Simulation summary

We ran r2SCAN on AgIn5S8 (F-43m) and found that its volume per atom is 23.0 Å3/atom.